Calculated properties

ScInS2 (R-3m) / HSE06 / bulk modulus: 52 GPa
Al2Ga2As3Sb (Amm2) / PET-OMat-S+D3(BJ) (machine-learned potential) / bulk modulus: 64 GPa
ordered NiGa0.25Al0.75 (P4/mmm) / PBEsol / bulk modulus: 175 GPa
Lu3Sb2S (P-3m1) / PBEsol / bulk modulus: 77 GPa